Crystal  Symmetry  Case  Functional  net magnetic moment μ [μB per atom]
CoNiCu  Imm2  +3% biaxial strain in the (100) plane  DFT (PBEsol)  0.76
Fe4Co3Ni  Cmmm  -1.5% biaxial strain in the (001) plane, other dimensions held  DFT-LDA  1.98
CrGeO4  Cmmm  -  DFT (PBEsol)  0.33
Fe2PtPd  Pmmm  -  DFT (PBE)  1.62
AgCrMo2O8  C2/c  -  r2SCAN meta-GGA  0.00
Ca2CoF6  Cmce  -  r2SCAN meta-GGA  0.33
Co2Ni  I4/mcm  -  DFT-LDA  1.34
KBiRu2O6  Imm2  -3% uniaxial strain along [001]  DFT (PBEsol)  0.31
Fe3NiB2  Fmm2  -  DFT (PBEsol)  0.97
VO2(B)  C2/m  +1% biaxial strain in the (100) plane  DFT (PBE)  0.33
Cd4Ni2O7  Cmce  -  r2SCAN meta-GGA  0.15
MnNiAl  P63/mmc  +2% uniaxial strain along [1-100]  DFT-LDA  1.05
Sr2MnCoO6  Fm-3m  -  r2SCAN meta-GGA  0.75
VTaSe4  P-6m2  -1.6% biaxial strain in the (0001) plane  PBE+rVV10L  0.14
RuCo3GeSi3  R3  +0.8% uniaxial strain along [11-20]  DFT (PBE)  0.12
Co2SO4F2  C2/c  -  PBE+U  0.00